DFT results

rutile MoO2 (P42/mnm), (101) surface, 10.4 Å film by vdW-DF2 (remark: doubtful) → E_vac − EF 4.69 eV [measured: MoO2 (P21/c): work function = 5.9 eV (photoemission spectroscopy)]
barium magnesium germanide BaMg2Ge2, (100) thin film, roughly 9 Å in thickness, outermost Mg sites occupied by Al by r2SCAN → E_vac − EF 3.29 eV
monoclinic magnesium molybdenum tungsten selenide Mg2MoWSe8 (P2) by BLYP → density of states within about 0.4 eV of the Fermi energy 0.371 states/eV per atom
Ir, hafnium on a lattice site (Hf_Ir), sublattice concentration 1/27 by WC → density of states within about 0.4 eV of the Fermi energy 0.909 states/eV per atom
cubic intermetallic PtCu3 (Pm-3m), tungsten replacing platinum (W_Pt), sublattice concentration 1/8 by SCAN+rVV10 (remark: doubtful: it includes the strain energy of another functional's geometry) → substitution energy E_sub 2.83 eV
Ba8ZnHg3As2P6 (P1) by N12 (remark: doubtful: it includes the strain energy of another functional's geometry) → mixing energy relative to Ba4Hg2AsP3 and Ba4Zn2AsP3 in the P1 structure 3.149 meV per atom
rock-salt InSe (Fm-3m), Sc substituting for In, 6.25% Sc by HSE06 (remark: doubtful: the k-mesh, or the interpolation on it, may be too coarse) → density of states within about 0.4 eV of the Fermi energy 0.370 states/eV per atom
monoclinic gallium aluminum arsenide GaAl2As3 (Pm) by PBEsol → Voigt–Reuss–Hill shear modulus 40.08 GPa, Young's modulus E in the Hill approximation 101.4 GPa, Voigt-Reuss-Hill Poisson ratio ν_VRH 0.265, Vickers hardness (empirical model) 6.053 GPa
tetragonal calcium copper aluminum germanide Ca2Cu4AlGe3 (P-4m2), neutral vacancy on the germanium sublattice (V_Ge) (5-fold site), 30-atom supercell by LDA → density of states within about 0.4 eV of the Fermi energy 0.406 states/eV per atom
tetragonal indium tin telluride InSn2Te4 (I-42d) by PBEsol → density of states within about 0.4 eV of the Fermi energy 0.321 states/eV per atom
cubic intermetallic YbCu4Cd (F-43m), neutral copper-on-cadmium antisite defect (Cu_Cd), 24 atoms per supercell, pure elements as reference by r2SCAN → ΔEf 0.64 eV
orthorhombic Ag2FeGeSe4 (Pmn2_1) by PBEsol+DMFT → largest local d moment surviving at long times in the paramagnet 3.791 Bohr magnetons, maximum instantaneous local moment of a d shell 3.851 Bohr magnetons